Simulation summary

- TiAuIn$_2$ in P4/mmm, point defect In$_{Au}^{×}$, calculated in a cell of 32 atoms: r2SCAN meta-GGA mean outward shift of the defect site's first shell of neighbours 0.027 Å, largest shift of a host atom 0.083 Å